crystal	symmetry	case	method	remark	top optical phonon [cm⁻¹]	observed
Al6 N8 Si1 Zn1	Pm	+1.5% biaxial strain in (010), no Poisson relaxation	PBE	without LO-TO splitting	823	-
ReMoO6	P4mm	-	PET-OMAD-S (machine-learned potential)	without LO-TO splitting	955	-
As1 B3 In1 N3	P3m1	-	GFN1-xTB (tight binding)	without LO-TO splitting	1451	-
TiAl3O6	R3	-	MACE-MPA-0 (machine-learned potential)	without LO-TO splitting	688	-
Re1 Ru1 V2	Fm3̄m	-	PBEsol	without LO-TO splitting	247	-
Ge1 Mg1 O2	P3m1	-	PET-OMat-S (machine-learned potential)	without LO-TO splitting	629	-
Al1 Ga1 P2	P4̄m2	uniaxial [100] strain of +1.5%, laterally clamped	PBE	without LO-TO splitting	419	-
Cd1 K2 Se4 Si1	I4̄	-	PET-OMAD-S (machine-learned potential)	without LO-TO splitting	406	-
Ge1 Os1	P2₁3	-	PBEsol	without LO-TO splitting	312	-
α-Pt₂Si	-	+1% biaxial strain in (001), no Poisson relaxation	PBE	without LO-TO splitting	315	-
C1 Hf1 N1 Ti1	P4/mmm	(001) in-plane biaxial strain of +1.5%	PBE	without LO-TO splitting	638	-
Hf2 O8 Si1 Sn1	I4̄m2	+4.5% biaxial strain in (100), no Poisson relaxation	PBEsol	without LO-TO splitting	835	-
Al4 Bi1 Sb3	P4̄m2	-	SevenNet-0+D3(BJ) (machine-learned potential)	without LO-TO splitting	311	-
Ba1 S2 Sn1	P2₁/c	-	r2SCAN	without LO-TO splitting	291	-
InGaS2	R3m	-	optB88-vdW	without LO-TO splitting	315	-
ZrNb2CN2	P3m1	-	PET-OMAD-S (machine-learned potential)	without LO-TO splitting	621	-
Zn3ScGaO6	R3m	-	SevenNet-l3i5+D3(BJ) (machine-learned potential)	without LO-TO splitting	704	-
Ca2 O6 P1 Sb1	Fm3̄m	P = 12 GPa	PBE	without LO-TO splitting	843	-
Al3 W2	Fmmm	-	PBE	without LO-TO splitting	347	-
Se1 Sn1 Te1	P6₃mc	same cell size and shape as MoSeTe	rev-vdW-DF2	without LO-TO splitting	161	-
F3 In1	P3̄m1	same cell size and shape as LuF₃	PBEsol	without LO-TO splitting	487	-
Ge1 O2 Sn1	P4mm	-	rVV10	without LO-TO splitting	443	-
Ge2 Si2 Ti1 V1	F222	-	PET-OMAD-S (machine-learned potential)	without LO-TO splitting	421	-
O2 Ti1	P3₂21	+1.6% biaxial strain in (0001), no Poisson relaxation	PW91	without LO-TO splitting	934	unstrained O2 Ti1 (rutile, P42/mnm): highest zone-centre phonon = 826 cm⁻¹ (single crystal, B2g mode)
Ag1 O2 Sc1	P3m1	-	LDA	without LO-TO splitting	715	-
C4 Nb1 Ta4 W3	Pm	-	MACE-MPA-0 (machine-learned potential)	without LO-TO splitting	567	-
Al1 In2 O6 Sc1	R3	-	SevenNet-l3i5 (machine-learned potential)	without LO-TO splitting	617	-
Sr2MnAlO6	P4/mmm	-	SevenNet-l3i5 (machine-learned potential)	without LO-TO splitting	579	-
Hg1 S4 Zn3	P4̄m2	(001) in-plane biaxial strain of +2.4%	PBE+D3(BJ)	without LO-TO splitting	316	-
Co1 Fe4 Ni3	I4/mmm	-	MEAM (force field)	without LO-TO splitting	306	-
Pb2ZrTiO6	P4mm	-1% uniaxial strain along [110]	PBEsol	without LO-TO splitting	784	-
Ge1 Ni1 Ru1 Si1	P4mm	-	SevenNet-0 (machine-learned potential)	without LO-TO splitting	363	-